Calculations on ordered Sn0.125Ge0.125Si0.75 (Pmm2) with PET-OMAD-S (machine-learned potential) yield a lowest ω_opt(Γ) (< 0 if imaginary) of 63.54 cm-1. Calculations on TaVCu6Zn4 (I4/mmm) (+3.6% shear strain between [110] and [001]) with PET-OMAD-S (machine-learned potential) yield a lowest ω_opt(Γ) (< 0 if imaginary) of 83.39 cm-1.